the aqueous cleavage of the Si-O bond of Si(CH3)3-OSiH3 (a cluster model of a low-k organosilicate) by OH⁻, 3 further explicit waters, etchant at 1 mol/L, associative path by r²SCAN-D4/SMD//B3LYP-D4 (remark: this method missed its lab check) → reactant-complex free energy at 25 °C, referenced to the free reactants 33.7 kJ/mol, activation free energy from the separated reactants to the first transition state (Si–O bond formation) at 25 °C 70.6 kJ/mol, Gibbs energy of the addition intermediate at 25 °C measured from the isolated reactants 67.7 kJ/mol, ΔG(isolated reactants → transition state 2) for cleavage of the Si–O bond at 25 °C 69.9 kJ/mol, Gibbs free energy of the product complex relative to the separated reactants at 25 °C -2.9 kJ/mol
chlorine adatom layer on the silicon-terminated Mo5Si3(110) surface, in-plane cell area 1.01 nm² by harmonic free energies on RPBE//rev-vdW-DF2 (remark: not checked against measurements; rough, and ignores reactions) → θeq at 200 °C and 10 Pa Cl2 7.0 per nm², θeq at 300 °C and 10 Pa Cl2 7.0 per nm², θeq at 400 °C and 10 Pa Cl2 7.0 per nm²